DFT results

cubic ZrRuFeSn (F$\bar{4}$3m), (110) surface plane, 6.7 Å film; r²SCAN+rVV10; work function: 4.27 eV
monoclinic Ge$_3$Se$_4$ (C2/m), (110) surface plane, 3.6 Å film; HSE (remark: doubtful); work function: 4.66 eV
In3Se4 (C2/m), (110) surface, 7.6 Å film; HSE; work function: 4.35 eV
LiZrSe2, (11-20) film, about 11 Å thick; GGA-PBEsol; work function: 4.21 eV
ZrNbRu2 (Fm-3m), (110) surface, 9.0 Å film; vdW-DF-C09; work function: 3.97 eV
LaSnO, thin (100)-oriented layer, about 10 Å thick (on the ordered crystal's own axes), with Lu for the outermost La; rev-vdW-DF2; work function: 3.44 eV
Mg$_2$MnI$_6$, Va$_\text{Mn}^{0}$ in a sheet, 36-atom cell; r²SCAN; work function: 6.42 eV
EuVO$_4$ (europium orthovanadate), thin (001)-oriented layer, about 11 Å thick, with Se for the outermost O; HSE (remark: doubtful: the run may have ended in a false, metastable or unconverged electronic or spin state); work function: 5.03 eV
Pd2AsTe (P-6m2), (11-20) surface, 6.0 Å film; HSEsol; work function: 5.01 eV
tetragonal HfAuAg (P4/nmm), (100) surface plane, 6.9 Å film; TM; work function: 3.79 eV
Ti3ZnAl (Cmcm), (001) surface, 7.8 Å film; GGA-PBEsol; work function: 3.91 eV
orthorhombic La$_3$IrAu (Cmcm), (110) surface plane, 11.9 Å film; GGA-PBEsol; work function: 2.87 eV